First-principles data

* UMgAsN in #129: r2SCAN mass density 7.84 g/cm³, ΔE vs. competing phases 41 meV/atom, cohesive energy 4.91 eV per atom
* Ni$_4$O$_3$(O$_2$) in #166: r²SCAN+U heat of formation -1.06 eV per atom
* MgHfO$_2$F$_2$ in #65, temperature: 300, grain: 20: Boltzmann equation in PET-MAD, on a structure that the potential relaxed and DFT didn't average lattice thermal conductivity at 300 K for a grain size of 20 nm (BTE, machine-learning potential) 6.59 W/m·K
* Cu$_2$CdP$_8$ in #14, temperature: 300: r²SCAN+rVV10 κ$_L$ (avg., isotopically pure, 300 K, r2SCAN-BTE) 0.90 W/m·K, four-phonon contribution to the total scattering rate of heat-carrying phonons at 300 K (BTE, r2SCAN) 20.6 %, phonon mean free path at 50% cumulative lattice thermal conductivity at 300 K (BTE, r2SCAN) 3.8 nm
* double perovskite NiMnIn$_2$O$_6$: r²SCAN+U vertical energy gap from the conduction band edge to the next band up 0.51 eV, minimum splitting between the top two valence bands near the VBM 0.00 eV, lowest hole effective mass in any crystal direction 1.00 m_0, hole effective mass in the heaviest direction 11.09 m_0, magnitude of the exchange splitting of the valence band edge 0.64 eV, vertical energy spacing from the valence band edge to the next band below 0.16 eV
* HfZrAl$_5$Si(101) surface in #25: r2SCAN E$_{surf}$ 1.66 J m⁻²
* ScMoBC in #63: r²SCAN with the coupling to phonons linear specific heat coefficient at the r2SCAN level 2.69 mJ/(mol K²)
* MgZn$_4$Be$_3$Te$_8$ in #81: HSEsol average volume per atom 26.1 Å3/atom
* Sn$_2$IrO$_6$ in #136, temperature: 300: r2SCAN (remark: without scattering by spins) largest principal value of the r2SCAN BTE lattice thermal conductivity tensor at 300 K 42.50 W/m·K, κ$_L$ (avg., isotopically pure, 300 K, r2SCAN-BTE) 35.88 W/m·K, lattice thermal conductivity along the a axis at 300 K from the Boltzmann transport equation with r2SCAN 30.34 W/m·K, b-axis lattice thermal conductivity at 300 K from the Boltzmann transport equation with r2SCAN 30.34 W/m·K, c-axis lattice thermal conductivity at 300 K from the Boltzmann transport equation with r2SCAN 42.50 W/m·K
* Li$_2$Pd$_5$In$_2$(201) surface in #123: r2SCAN E$_{surf}$ 1.17 J m⁻²
* Nb$_4$Be$_2$C$_5$ in #164: isotropic Eliashberg theory in r²SCAN T$_c$ (iso. Eliashberg, r2SCAN) 5.3 K
* Zr$_6$N$_5$ in #166: r2SCAN relative width of the superconducting gap distribution on the Fermi surface (r2SCAN functional) 46 %, ξ$_0$ (clean limit) 85 nm, clean-limit London penetration depth (r2SCAN) 62 nm, twice the first moment of the Eliashberg function α²F(ω) in r2SCAN 830 meV², r2SCAN logarithmically averaged phonon energy ħω_log 27.8 meV
* TiPtSi in F-43m: r²SCAN+rVV10 heat of formation -1.04 eV per atom
* PdPS in #60: HSE06+D3 computed minimum direct band gap 1.97 eV, mass density 5.44 g/cm³, ΔE vs. competing phases -68 meV/atom [observed: band gap 1.4 eV (single crystal, 300 to 450 K, thermal gap, twice the activation energy, resistivity vs temperature), density 5.23 g/cm³ (single crystal, from lattice constants, X-ray diffraction)]
* Ti6C5 in C2/m: r2SCAN mass density 4.72 g/cm³, ΔE vs. competing phases -23 meV/atom, cohesive energy 7.00 eV per atom, density of states at the Fermi level 0.27 per eV per atom
* CoBe$_8$Ga in #160: r2SCAN computed band gap 0.00 eV